Calculated properties

r2SCAN+D3(BJ)+SOC predicts that TaNb2C2 [R-3m] has a DOS within ~0.2 eV of E_F of 0.330 states/eV per atom.
DFT (r2SCAN) predicts that Al3 Fe5 [Im-3m, cubic] has a heat of formation of -0.1 eV/atom.